GeSnO₂ [P4/nmm, No. 129] by GGA-PBEsol → computed smallest direct gap 0.795 eV
Ba4SrZr5O15 [Cmmm] by HSE06@PBE → computed band-gap energy 5.02 eV